Crystal	System	Method	Remark	Average cation charge from Bader analysis in cation layer 13 [e]	Average cation charge from Bader analysis in cation layer 14 [e]	Average cation charge from Bader analysis in cation layer 15 [e]	Average cation charge from Bader analysis in cation layer 16 [e]	Average cation charge from Bader analysis in cation layer 17 [e]
tetragonal BaTiO3(001) thin film (space group P4mm) with platinum (001) top and bottom electrodes shorted together	17 cation planes, BaO-terminated, fcc Pt strained to the film, abrupt single-domain model, Pb in place of all the outermost cations at the top interface, polarized toward the top interface, planes counted from the interface the polarization points away from	r2SCAN+rVV10	not checked against measurements	1.56	2.29	1.56	2.28	1.28